Relaxed structures from a DFT study of these cases:
- interstitial S in PtAl2 (Fm-3m); S takes a site of Pt and pushes that atom out
- a neutral Al vacancy in PtAl2 (Fm-3m)
- S trapped at a vacancy of Al in PtAl2 (Fm-3m)
- a neutral Pt vacancy in PtAl2 (Fm-3m)
- S trapped at a vacancy of Pt in PtAl2 (Fm-3m)
- S migration by the interstitial mechanism in PtAl2 (Fm-3m); at rest S takes a site of Pt and pushes that atom out

They can include metastable forms, forms that only their symmetry keeps from distorting, and reference structures, such as a clean host or a free molecule. Many lattices were held, and may come from another functional. Learned potentials proposed many of the starting structures, and made any amorphous part.

A supercell (64 Al, 32 Pt and 1 S atoms), relaxed in r2SCAN:
97
Lattice="0 -11.8049 0 -11.8049 0 0 0 0 -11.8049" pbc="T T T"
Pt -5.906 -11.779 -11.789
Pt -8.849 -8.853 -11.789
Pt -2.978 -8.851 -11.789
Pt -5.904 -5.908 -11.789
Al -10.353 -7.38 -10.352
Al -10.367 -4.39 -10.366
Al -7.376 -4.404 -10.351
Al -1.467 -4.399 -10.357
Al -10.358 -1.485 -10.357
Al -10.331 -10.329 -10.33
Al -7.384 -10.311 -10.303
Al -4.468 -10.289 -10.272
Al -1.478 -10.317 -10.327
Al -7.375 -7.382 -10.348
Al -4.446 -7.372 -10.303
Al -1.473 -7.387 -10.328
Al -4.428 -4.426 -10.33
Al -7.369 -1.479 -10.328
Al -4.44 -1.474 -10.327
Al -1.481 -1.472 -10.348
Pt -8.96 -5.797 -8.96
Pt -2.904 -5.866 -8.89
Pt -8.891 -0.048 -8.89
Pt -2.933 -0.019 -8.876
Pt -11.789 -8.853 -8.848
Pt -5.904 -2.967 -8.848
Pt -0.023 -2.929 -8.848
Pt -5.892 -8.865 -8.74
S -7.558 -7.199 -7.557
Al -7.439 -10.504 -7.438
Al -4.343 -10.414 -7.417
Al -10.304 -10.311 -7.383
Al -1.465 -10.318 -7.381
Al -10.349 -7.382 -7.374
Al -1.464 -7.383 -7.373
Al -4.253 -7.318 -7.438
Al -4.446 -4.453 -7.383
Al -10.352 -4.405 -7.376
Al -7.375 -4.408 -7.375
Al -1.473 -4.428 -7.369
Al -10.329 -1.479 -7.369
Al -7.374 -1.488 -7.373
Al -4.439 -1.486 -7.38
Al -1.485 -1.467 -7.354
Al -5.963 -8.795 -5.962
Pt -11.79 -11.779 -5.905
Pt -5.883 -11.774 -5.882
Pt -8.741 -8.865 -5.891
Pt -2.983 -8.874 -5.882
Pt -5.892 -6.016 -5.891
Pt -11.789 -5.908 -5.903
Pt -8.849 -2.967 -5.903
Pt -2.978 -2.967 -5.904
Al -10.273 -10.289 -4.467
Al -4.468 -4.484 -4.467
Al -1.474 -1.477 -4.458
Al -4.355 -10.401 -4.355
Al -1.464 -10.34 -4.416
Al -10.304 -7.373 -4.445
Al -1.465 -7.375 -4.438
Al -7.384 -4.453 -4.445
Al -10.33 -4.426 -4.427
Al -1.478 -4.429 -4.439
Al -10.328 -1.474 -4.439
Al -7.382 -1.486 -4.438
Al -4.417 -1.488 -4.416
Al -7.418 -10.414 -4.342
Al -7.439 -7.318 -4.252
Al -4.343 -7.338 -4.342
Pt -11.79 -8.851 -2.977
Pt -5.883 -8.874 -2.982
Pt -5.906 -2.967 -2.977
Pt -0.013 -2.939 -2.964
Pt -8.891 -5.866 -2.903
Pt -2.933 -5.88 -2.932
Pt -8.877 -0.019 -2.932
Pt -2.917 -0.036 -2.916
Al -10.328 -10.317 -1.477
Al -7.382 -10.318 -1.465
Al -4.417 -10.34 -1.463
Al -1.475 -10.298 -1.473
Al -10.329 -7.387 -1.472
Al -7.374 -7.383 -1.463
Al -4.439 -7.375 -1.465
Al -1.486 -7.402 -1.484
Al -10.358 -4.4 -1.466
Al -7.369 -4.428 -1.472
Al -4.44 -4.429 -1.478
Al -1.48 -4.408 -1.48
Al -10.349 -1.472 -1.48
Al -7.356 -1.467 -1.484
Al -4.459 -1.477 -1.474
Al -1.463 -1.489 -1.462
Pt -0.013 -11.792 -0.012
Pt -0.023 -5.908 -0.022
Pt -8.849 -2.929 -0.022
Pt -2.965 -2.939 -0.012

A supercell (64 Al, 32 Pt and 1 S atoms), relaxed in r2SCAN:
97
Lattice="0 -11.8049 0 -11.8049 0 0 0 0 -11.8049" pbc="T T T"
Pt -5.944 -11.769 -11.768
Pt -2.974 -8.855 -11.775
Pt -5.944 -5.938 -11.769
Al -7.535 -10.402 -10.4
Al -4.393 -10.422 -10.422
Al -1.414 -10.382 -10.38
Al -7.533 -7.308 -10.398
Al -4.387 -7.281 -10.427
Al -1.413 -7.327 -10.38
Al -10.365 -10.324 -10.322
Al -10.364 -7.383 -10.322
Al -10.354 -4.408 -10.326
Al -7.395 -4.408 -10.309
Al -4.447 -4.417 -10.316
Al -1.515 -4.42 -10.326
Al -10.354 -1.495 -10.327
Al -7.396 -1.495 -10.309
Al -4.448 -1.484 -10.316
Al -1.516 -1.481 -10.326
Pt -2.976 -11.776 -8.852
S -6.383 -8.856 -8.854
Pt -2.955 -8.856 -8.853
Pt -0.028 -8.854 -8.852
Pt -8.892 -5.886 -8.853
Pt -2.974 -5.933 -8.853
Pt -5.905 -2.951 -8.852
Pt -0.05 -2.951 -8.852
Pt -8.893 -0.016 -8.852
Al -10.364 -10.324 -7.382
Al -10.364 -7.383 -7.383
Al -10.354 -4.408 -7.379
Al -7.394 -4.408 -7.395
Al -4.446 -4.417 -7.389
Al -1.516 -4.42 -7.379
Al -10.354 -1.495 -7.378
Al -7.395 -1.495 -7.396
Al -4.448 -1.484 -7.389
Al -1.516 -1.481 -7.379
Al -7.536 -10.401 -7.305
Al -4.396 -10.418 -7.286
Al -1.414 -10.382 -7.324
Al -7.534 -7.305 -7.304
Al -4.388 -7.281 -7.282
Al -1.413 -7.326 -7.325
Pt -5.943 -11.767 -5.938
Pt -8.893 -8.853 -5.885
Pt -2.975 -8.854 -5.93
Pt -5.942 -5.938 -5.936
Pt -0.004 -5.873 -5.873
Pt -8.866 -2.951 -5.888
Pt -2.984 -2.951 -5.894
Pt -0.005 -0.028 -5.873
Al -10.354 -10.328 -4.407
Al -7.395 -10.31 -4.407
Al -4.447 -10.317 -4.417
Al -1.515 -10.328 -4.419
Al -10.355 -7.379 -4.407
Al -7.395 -7.397 -4.406
Al -4.447 -7.39 -4.416
Al -1.515 -7.38 -4.42
Al -10.342 -4.414 -4.412
Al -7.377 -4.436 -4.434
Al -4.47 -4.439 -4.437
Al -1.513 -4.421 -4.42
Al -10.342 -1.489 -4.412
Al -7.376 -1.466 -4.436
Al -4.472 -1.463 -4.438
Al -1.513 -1.481 -4.42
Pt -2.984 -5.896 -2.95
Pt -5.922 -2.952 -2.95
Pt -8.865 -0.013 -2.951
Pt -2.985 -0.007 -2.951
Pt -5.906 -8.854 -2.95
Pt -0.05 -8.854 -2.95
Pt -8.866 -5.89 -2.95
Pt -0.032 -2.952 -2.95
Al -10.354 -10.328 -1.493
Al -7.396 -10.31 -1.493
Al -4.448 -10.318 -1.484
Al -1.515 -10.329 -1.481
Al -10.354 -7.38 -1.492
Al -7.396 -7.398 -1.493
Al -4.447 -7.39 -1.484
Al -1.515 -7.38 -1.48
Al -10.342 -4.414 -1.487
Al -7.377 -4.436 -1.466
Al -4.47 -4.439 -1.462
Al -1.513 -4.422 -1.48
Al -10.342 -1.489 -1.488
Al -7.377 -1.467 -1.466
Al -4.471 -1.464 -1.462
Al -1.513 -1.481 -1.48
Pt -8.893 -8.854 -0.013
Pt -0.005 -5.874 -0.027
Pt -8.866 -2.951 -0.012
Pt -2.984 -2.951 -0.005
Pt -0.004 -0.029 -0.027

A supercell (64 Al, 32 Pt and 1 S atoms), relaxed in r2SCAN:
97
Lattice="0 -11.8049 0 -11.8049 0 0 0 0 -11.8049" pbc="T T T"
Al -10.317 -4.336 -10.358
Al -10.317 -1.571 -10.358
Al -7.327 -10.394 -10.269
Al -4.416 -10.322 -10.328
Al -1.546 -10.318 -10.345
Al -4.415 -7.385 -10.328
Al -1.543 -7.393 -10.343
Al -7.324 -7.311 -10.272
Al -7.378 -4.414 -10.345
Al -4.438 -4.438 -10.343
Al -1.496 -4.421 -10.343
Al -7.38 -1.488 -10.346
Al -4.439 -1.463 -10.345
Al -1.496 -1.483 -10.341
Al -10.661 -10.757 -10.024
Al -10.651 -6.963 -10.033
S -9.478 -8.864 -9.869
Pt -5.878 -2.95 -8.857
Pt -5.886 -8.853 -8.842
Pt -0.082 -8.856 -8.752
Pt -2.96 -5.883 -8.845
Pt -8.847 -5.766 -8.792
Pt -0.043 -2.953 -8.838
Pt -8.847 -0.14 -8.789
Pt -2.962 -0.021 -8.846
Al -1.498 -10.356 -7.354
Al -7.398 -10.34 -7.389
Al -4.42 -10.322 -7.384
Al -7.399 -7.368 -7.39
Al -4.418 -7.387 -7.384
Al -1.496 -7.354 -7.354
Al -4.42 -4.422 -7.374
Al -1.495 -4.425 -7.354
Al -4.42 -1.48 -7.372
Al -1.495 -1.479 -7.356
Al -10.326 -10.372 -7.261
Al -10.327 -7.336 -7.264
Al -10.373 -4.399 -7.341
Al -7.338 -4.397 -7.347
Al -10.375 -1.508 -7.34
Al -7.338 -1.507 -7.344
Pt -8.85 -8.853 -5.9
Pt -2.944 -8.855 -5.883
Pt -5.885 -5.902 -5.909
Pt -8.847 -2.952 -5.872
Pt -2.971 -2.951 -5.881
Pt -5.886 -0.002 -5.905
Pt -0.026 -0.023 -5.852
Pt -0.026 -5.88 -5.85
Al -7.378 -10.327 -4.457
Al -7.377 -7.379 -4.457
Al -4.397 -10.363 -4.449
Al -10.323 -10.316 -4.403
Al -1.472 -10.326 -4.4
Al -10.323 -7.391 -4.404
Al -1.473 -7.383 -4.4
Al -4.397 -7.344 -4.45
Al -10.339 -4.418 -4.409
Al -7.354 -4.428 -4.427
Al -4.436 -4.431 -4.428
Al -1.494 -4.413 -4.41
Al -10.338 -1.484 -4.409
Al -7.356 -1.475 -4.425
Al -4.435 -1.473 -4.426
Al -1.494 -1.489 -4.411
Pt -5.835 -8.853 -3.032
Pt -8.844 -5.88 -2.976
Pt -2.958 -5.884 -2.956
Pt -5.885 -2.952 -2.958
Pt -0.017 -2.951 -2.953
Pt -8.843 -0.022 -2.974
Pt -2.959 -0.018 -2.956
Pt -0.007 -8.854 -2.928
Al -7.302 -10.36 -1.596
Al -7.299 -7.343 -1.597
Al -10.319 -10.348 -1.482
Al -4.418 -10.328 -1.49
Al -1.48 -10.333 -1.463
Al -10.319 -7.359 -1.484
Al -4.417 -7.38 -1.49
Al -1.481 -7.375 -1.464
Al -10.33 -4.427 -1.48
Al -7.372 -4.423 -1.486
Al -4.436 -4.436 -1.475
Al -1.488 -4.416 -1.471
Al -10.328 -1.477 -1.48
Al -7.372 -1.48 -1.486
Al -4.439 -1.464 -1.473
Al -1.49 -1.488 -1.472
Pt -8.636 -8.85 -0.255
Pt -5.91 -11.792 -0.015
Pt -2.982 -8.854 -0.022
Pt -5.906 -5.912 -0.015
Pt -0.023 -5.881 -0.028
Pt -8.827 -2.953 -0.042
Pt -2.986 -2.951 -0.009
Pt -0.024 -0.026 -0.03

A supercell (64 Al, 32 Pt and 1 S atoms), relaxed in r2SCAN:
97
Lattice="0 -11.8049 0 -11.8049 0 0 0 0 -11.8049" pbc="T T T"
Pt -8.861 -8.86 -11.791
Pt -5.896 -5.897 -11.79
Al -10.355 -7.359 -10.381
Al -10.393 -4.364 -10.446
Al -7.396 -4.402 -10.379
Al -1.483 -4.416 -10.354
Al -10.341 -1.47 -10.354
Al -1.483 -1.469 -10.353
Al -4.398 -10.357 -10.343
Al -10.329 -10.339 -10.33
Al -7.374 -10.332 -10.321
Al -1.464 -10.321 -10.32
Al -7.368 -7.389 -10.303
Al -4.425 -7.384 -10.32
Al -1.474 -7.376 -10.342
Al -4.417 -4.428 -10.33
Al -7.379 -1.477 -10.343
Al -4.435 -1.486 -10.32
Pt -8.992 -5.766 -9.054
Pt -5.845 -8.912 -8.884
Pt -11.79 -8.847 -8.873
Pt -2.918 -5.882 -8.887
Pt -5.907 -2.965 -8.875
Pt -0.025 -2.929 -8.879
Pt -8.875 -0.035 -8.888
Pt -2.933 -0.017 -8.865
Al -7.395 -10.475 -7.417
Al -4.394 -10.363 -7.365
Al -10.31 -10.327 -7.389
Al -1.461 -10.327 -7.404
Al -4.284 -7.362 -7.417
Al -1.491 -7.374 -7.383
Al -4.43 -4.447 -7.388
Al -1.495 -4.423 -7.385
Al -10.409 -4.35 -7.357
Al -10.335 -1.458 -7.386
Al -7.382 -1.459 -7.384
Al -4.428 -1.49 -7.405
Al -1.477 -1.475 -7.379
Al -10.457 -7.421 -7.333
Al -7.335 -4.286 -7.333
Al -6.775 -7.986 -6.881
S -8.329 -6.409 -6.884
Pt -0.013 -11.795 -5.905
Pt -2.923 -8.886 -5.887
Pt -0.043 -5.894 -5.893
Pt -8.863 -2.905 -5.893
Pt -2.962 -2.939 -5.905
Pt -5.869 -0.03 -5.886
Pt -8.848 -8.978 -5.801
Pt -5.787 -5.91 -5.802
Al -10.313 -4.443 -4.451
Al -10.357 -10.352 -4.398
Al -7.319 -10.368 -4.385
Al -4.406 -10.35 -4.405
Al -1.474 -10.343 -4.408
Al -10.34 -7.384 -4.407
Al -4.391 -7.435 -4.387
Al -1.48 -7.371 -4.424
Al -7.374 -4.413 -4.404
Al -4.407 -4.404 -4.401
Al -1.494 -4.427 -4.43
Al -10.331 -1.457 -4.429
Al -7.385 -1.472 -4.423
Al -4.413 -1.478 -4.407
Al -1.476 -1.476 -4.442
Al -7.363 -7.4 -4.24
Pt -0.005 -2.947 -2.976
Pt -8.857 -11.793 -2.93
Pt -5.866 -8.89 -2.883
Pt -0.017 -8.857 -2.933
Pt -8.86 -5.896 -2.943
Pt -2.964 -5.9 -2.931
Pt -5.899 -2.936 -2.933
Pt -2.929 -0.022 -2.933
Al -4.398 -10.358 -1.458
Al -10.332 -10.317 -1.463
Al -1.474 -10.331 -1.473
Al -10.321 -7.372 -1.476
Al -1.498 -7.396 -1.485
Al -10.335 -4.421 -1.508
Al -7.385 -4.437 -1.475
Al -4.439 -4.426 -1.463
Al -1.494 -4.397 -1.501
Al -10.359 -1.458 -1.501
Al -7.361 -1.454 -1.484
Al -4.426 -1.477 -1.473
Al -1.461 -1.49 -1.486
Al -7.383 -10.331 -1.442
Al -7.386 -7.37 -1.431
Al -4.425 -7.374 -1.442
Pt -0.047 -5.893 -0.057
Pt -8.863 -2.906 -0.056
Pt -0.016 -11.803 -0.016
Pt -2.94 -8.87 -0.003
Pt -2.953 -2.935 -0.017
Pt -5.887 -0.01 -0.003

A supercell (64 Al, 32 Pt and 1 S atoms), relaxed in r2SCAN:
97
Lattice="0 -11.8049 0 -11.8049 0 0 0 0 -11.8049" pbc="T T T"
Al -10.391 -10.671 -10.355
Al -10.393 -7.038 -10.354
Al -7.36 -4.4 -10.359
Al -7.36 -1.504 -10.361
Al -7.299 -10.406 -10.295
Al -4.398 -10.319 -10.324
Al -1.483 -10.325 -10.332
Al -4.397 -7.389 -10.323
Al -1.483 -7.385 -10.331
Al -7.298 -7.302 -10.296
Al -4.421 -4.432 -10.334
Al -1.496 -4.417 -10.34
Al -10.34 -4.345 -10.342
Al -10.342 -1.561 -10.344
Al -4.421 -1.47 -10.336
Al -1.496 -1.487 -10.339
S -9.433 -8.854 -9.454
Pt -5.878 -2.951 -8.85
Pt -5.886 -8.854 -8.847
Pt -0.021 -8.855 -8.802
Pt -2.949 -5.892 -8.848
Pt -8.825 -5.75 -8.82
Pt -0.041 -2.954 -8.839
Pt -8.826 -0.156 -8.822
Pt -2.951 -0.01 -8.848
Al -7.386 -10.344 -7.384
Al -4.416 -10.323 -7.383
Al -1.474 -10.321 -7.39
Al -7.385 -7.366 -7.382
Al -4.415 -7.385 -7.383
Al -1.473 -7.388 -7.39
Al -10.361 -4.4 -7.356
Al -4.42 -4.433 -7.37
Al -1.487 -4.433 -7.364
Al -10.362 -1.505 -7.357
Al -4.42 -1.47 -7.369
Al -1.487 -1.472 -7.366
Al -10.3 -10.406 -7.297
Al -10.3 -7.304 -7.296
Al -7.336 -4.4 -7.336
Al -7.337 -1.502 -7.336
Pt -5.89 -11.795 -5.889
Pt -8.851 -8.854 -5.887
Pt -2.948 -8.855 -5.895
Pt -5.891 -5.913 -5.89
Pt -0.018 -5.896 -5.874
Pt -8.851 -2.952 -5.876
Pt -2.963 -2.952 -5.894
Pt -0.018 -0.008 -5.876
Al -10.325 -10.318 -4.396
Al -7.385 -10.322 -4.417
Al -4.424 -10.323 -4.425
Al -1.482 -10.327 -4.419
Al -10.324 -7.39 -4.394
Al -7.386 -7.385 -4.415
Al -4.425 -7.386 -4.426
Al -1.482 -7.382 -4.419
Al -10.336 -4.43 -4.417
Al -7.371 -4.435 -4.419
Al -4.437 -4.428 -4.435
Al -1.49 -4.427 -4.426
Al -10.337 -1.473 -4.418
Al -7.371 -1.469 -4.419
Al -4.437 -1.476 -4.435
Al -1.489 -1.476 -4.427
Pt -5.894 -8.854 -2.951
Pt -2.972 -5.891 -2.97
Pt -5.896 -2.952 -2.962
Pt -0.017 -2.952 -2.974
Pt -8.851 -0.01 -2.951
Pt -2.971 -0.013 -2.969
Pt -0.013 -8.854 -2.947
Pt -8.851 -5.892 -2.949
Al -10.332 -10.325 -1.478
Al -7.39 -10.319 -1.478
Al -4.422 -10.326 -1.482
Al -1.491 -10.333 -1.488
Al -10.331 -7.384 -1.477
Al -7.39 -7.389 -1.476
Al -4.422 -7.382 -1.481
Al -1.491 -7.375 -1.488
Al -10.341 -4.417 -1.494
Al -7.368 -4.433 -1.486
Al -4.429 -4.428 -1.487
Al -1.502 -4.409 -1.499
Al -10.339 -1.486 -1.495
Al -7.369 -1.471 -1.486
Al -4.431 -1.476 -1.487
Al -1.503 -1.496 -1.499
Pt -0.051 -0.041 -0.051
Pt -8.797 -8.856 -0.027
Pt -2.951 -8.854 -0.012
Pt -5.879 -5.897 -0.017
Pt -0.05 -5.864 -0.05
Pt -8.84 -2.953 -0.04
Pt -2.979 -2.952 -0.013
Pt -5.881 -0.004 -0.018

A supercell (63 Al, 32 Pt and 1 S atoms), relaxed in r2SCAN:
96
Lattice="0 -11.8049 0 -11.8049 0 0 0 0 -11.8049" pbc="T T T"
Pt -5.903 -11.797 -11.797
Pt -2.958 -8.853 -11.798
Pt -11.797 -5.907 -11.797
Pt -8.849 -2.959 -11.798
Al -10.365 -10.366 -10.366
Al -4.389 -4.39 -10.366
Al -7.39 -10.323 -10.323
Al -4.43 -10.326 -10.326
Al -1.485 -10.333 -10.332
Al -10.322 -7.391 -10.322
Al -7.376 -7.378 -10.344
Al -4.432 -7.365 -10.323
Al -1.476 -7.379 -10.332
Al -10.324 -4.432 -10.326
Al -7.364 -4.434 -10.323
Al -1.464 -4.425 -10.333
Al -10.331 -1.487 -10.333
Al -7.377 -1.475 -10.331
Al -4.423 -1.466 -10.333
Al -1.475 -1.476 -10.275
Pt -2.958 -11.798 -8.852
Pt -0.004 -8.86 -8.859
Pt -2.946 -5.896 -8.86
Pt -11.796 -2.959 -8.853
Pt -5.895 -2.947 -8.86
Pt -8.86 -0.004 -8.86
Pt -5.909 -8.846 -8.846
Pt -8.844 -5.911 -8.846
Al -10.322 -10.323 -7.391
Al -7.377 -10.344 -7.379
Al -4.432 -10.323 -7.365
Al -1.475 -10.332 -7.378
Al -10.342 -7.377 -7.378
Al -7.376 -7.379 -7.378
Al -4.411 -7.379 -7.378
Al -1.476 -7.378 -7.377
Al -10.322 -4.434 -7.366
Al -7.377 -4.413 -7.378
Al -4.432 -4.434 -7.391
Al -1.474 -4.424 -7.378
Al -10.331 -1.477 -7.378
Al -7.378 -1.476 -7.378
Al -4.424 -1.475 -7.378
Al -1.474 -1.476 -7.379
Pt -11.797 -11.798 -5.906
Pt -2.946 -8.861 -5.895
Pt -8.844 -8.846 -5.911
Pt -5.909 -5.911 -5.911
Pt -0.004 -5.896 -5.895
Pt -2.958 -2.958 -5.906
Pt -8.86 -2.948 -5.896
Pt -5.895 -0.005 -5.896
Al -1.473 -1.477 -4.483
Al -4.39 -10.366 -4.39
Al -10.324 -10.326 -4.431
Al -7.364 -10.323 -4.434
Al -1.463 -10.333 -4.424
Al -10.322 -7.366 -4.434
Al -7.378 -7.378 -4.413
Al -4.433 -7.392 -4.434
Al -1.475 -7.379 -4.424
Al -10.366 -4.391 -4.391
Al -7.39 -4.434 -4.434
Al -4.429 -4.431 -4.431
Al -1.486 -4.424 -4.423
Al -10.331 -1.464 -4.424
Al -7.377 -1.476 -4.425
Al -4.423 -1.487 -4.424
Pt -8.849 -11.797 -2.959
Pt -11.796 -8.853 -2.959
Pt -2.959 -5.906 -2.959
Pt -5.903 -2.96 -2.959
Pt 0.001 -2.951 -2.951
Pt -2.95 -0.001 -2.951
Pt -5.896 -8.86 -2.947
Pt -8.861 -5.895 -2.947
Al -10.331 -10.333 -1.486
Al -7.377 -10.331 -1.475
Al -4.423 -10.333 -1.466
Al -1.475 -10.276 -1.475
Al -10.331 -7.379 -1.476
Al -7.378 -7.377 -1.476
Al -4.424 -7.379 -1.475
Al -1.475 -7.379 -1.476
Al -1.474 -4.483 -1.476
Al -10.332 -4.424 -1.464
Al -7.377 -4.425 -1.476
Al -4.422 -4.424 -1.487
Al -10.273 -1.476 -1.476
Al -7.376 -1.476 -1.476
Al -4.48 -1.476 -1.476
S -1.475 -1.475 -1.475
Pt -8.859 -8.86 -0.004
Pt -5.894 -5.896 -0.005
Pt -2.95 -2.951 -0.001
Pt -11.804 -0.001 -0.001

A supercell (64 Al, 31 Pt and 1 S atoms), relaxed in r2SCAN:
96
Lattice="0 -11.8049 0 -11.8049 0 0 0 0 -11.8049" pbc="T T T"
Al -7.364 -10.336 -10.336
Al -4.441 -10.336 -10.336
Al -10.335 -7.364 -10.336
Al -7.384 -7.384 -10.338
Al -4.422 -7.384 -10.339
Al -1.471 -7.364 -10.335
Al -10.336 -4.44 -10.336
Al -7.384 -4.421 -10.34
Al -4.422 -4.422 -10.339
Al -1.47 -4.44 -10.336
Al -10.253 -1.554 -10.254
Al -1.554 -1.554 -10.255
Al -7.365 -1.471 -10.337
Al -4.44 -1.471 -10.336
Al -10.248 -10.247 -10.247
Al -1.56 -10.245 -10.246
Pt 0 -8.872 -8.873
Pt -5.903 -2.956 -8.85
Pt -0.001 -2.931 -8.876
Pt -8.874 -0.001 -8.876
Pt -2.931 -0.001 -8.875
Pt -5.902 -8.85 -8.849
Pt -8.85 -5.902 -8.85
Pt -2.956 -5.902 -8.85
Al -10.336 -10.336 -7.365
Al -7.384 -10.34 -7.384
Al -4.421 -10.34 -7.384
Al -1.47 -10.336 -7.364
Al -10.338 -7.384 -7.383
Al -7.381 -7.381 -7.38
Al -4.425 -7.38 -7.379
Al -1.468 -7.384 -7.383
Al -10.34 -4.421 -7.385
Al -7.38 -4.426 -7.38
Al -4.426 -4.426 -7.379
Al -1.466 -4.421 -7.385
Al -10.336 -1.47 -7.367
Al -7.384 -1.467 -7.385
Al -4.421 -1.467 -7.385
Al -1.47 -1.47 -7.365
Pt -8.85 -8.852 -5.902
Pt -2.955 -8.852 -5.902
Pt -5.903 -5.904 -5.903
Pt 0 -5.904 -5.903
Pt -8.85 -2.955 -5.904
Pt -2.955 -2.956 -5.903
Pt -5.903 -0.001 -5.903
Pt 0 -0.001 -5.903
Al -10.336 -10.337 -4.44
Al -7.384 -10.341 -4.421
Al -4.421 -10.341 -4.421
Al -1.47 -10.337 -4.439
Al -10.34 -7.386 -4.421
Al -7.38 -7.381 -4.426
Al -4.426 -7.381 -4.426
Al -1.466 -7.386 -4.421
Al -10.338 -4.423 -4.423
Al -7.38 -4.426 -4.426
Al -4.426 -4.426 -4.426
Al -1.468 -4.423 -4.423
Al -10.336 -1.471 -4.441
Al -7.385 -1.467 -4.421
Al -4.421 -1.467 -4.421
Al -1.469 -1.47 -4.441
Pt -5.903 -8.851 -2.955
Pt -8.85 -5.904 -2.956
Pt -2.956 -5.904 -2.956
Pt -5.903 -2.956 -2.956
Pt 0 -8.877 -2.93
Pt 0 -2.936 -2.935
Pt -8.875 -0.001 -2.931
Pt -2.931 -0.002 -2.931
Al -10.252 -10.252 -1.551
Al -1.554 -10.254 -1.552
Al -10.252 -1.558 -1.557
Al -1.554 -1.558 -1.556
Al -7.366 -10.337 -1.47
Al -4.439 -10.336 -1.47
Al -10.335 -7.366 -1.47
Al -7.384 -7.385 -1.467
Al -4.422 -7.385 -1.467
Al -1.47 -7.366 -1.47
Al -10.336 -4.442 -1.47
Al -7.384 -4.422 -1.467
Al -4.422 -4.422 -1.468
Al -1.47 -4.442 -1.47
Al -7.365 -1.47 -1.47
Al -4.441 -1.471 -1.47
Pt -8.873 -8.874 0
Pt -2.932 -8.873 -0.001
Pt -5.903 -5.903 -0.001
Pt 0 -5.904 0
Pt -8.874 -2.932 -0.002
Pt -2.932 -2.933 -0.001
Pt -5.902 -0.001 0
S 0.001 -0.008 -0.013
